| Compound | Symmetry | Functional | Result |
|---|---|---|---|
| cadmium telluride (CdTe) | No. 181 | r²SCAN+rVV10 | net magnetic moment μ 0.00 μ_B/atom |
| calcium rhodium copper arsenide (Ca<sub>12</sub>RhCu<sub>11</sub>As<sub>12</sub>) | No. 189 | HSE06 | density 4.98 g cm⁻³; E<sub>compound</sub> − E<sub>competing</sub> phases 21 meV per atom |